DFT results

| formula | symmetry | case | functional | result |
|---|---|---|---|---|
| GaPb | C2/m | in the unit cell of AlPb | PBEsol | mean nearest-neighbour distance 2.975 Å; mean distance d_avg of the 11 nearest atoms from the Ga site 3.159 Å |
| Sr2PbSnO6 | P4/mmm | in the unit cell of Ba2PbSnO6 | PBEsol | mean nearest-neighbour distance 2.256 Å; mean distance d_avg of the 12 nearest atoms from the Sr site 2.980 Å |
| TiNiSi | P-62m | in the unit cell of TiNiGa | PBEsol | mean nearest-neighbour distance 2.470 Å; mean distance d_avg of the 4 nearest atoms from the Si site 2.435 Å |
| tetragonal lead(II) titanate | P4mm | +3% uniaxial deformation along [100], cell otherwise fixed | PBE | mean nearest-neighbour distance 1.994 Å; shortest bond length from O to its first coordination sphere 1.731 Å; distance from O to its farthest first-shell neighbor 2.040 Å |
| Zr3SiO8 | P4/mmm | on the lattice of Zr3TiO8 | r2SCAN | mean nearest-neighbour distance 2.160 Å; mean distance d_avg of the 8 nearest atoms from the Si site 2.115 Å |
| Mn3Ni3SbP2 | P-6 | in the unit cell of Mn3Ni3AsP2 | PBE | mean nearest-neighbour distance 2.298 Å; mean distance d_avg of the 3 nearest atoms from the Sb site 2.374 Å |
| InCuGa2O4 | P-6m2 | +2.25% shear strain between [0001] and [11-20] | PBEsol | mean nearest-neighbour distance 1.971 Å; shortest bond length from O to its first coordination sphere 1.844 Å; distance from O to its farthest first-shell neighbor 2.256 Å |
| Ta3VC4 | Pm-3m | in the unit cell of Hf3VC4 | PBEsol | mean nearest-neighbour distance 2.260 Å; mean distance d_avg of the 6 nearest atoms from the Ta site 2.260 Å |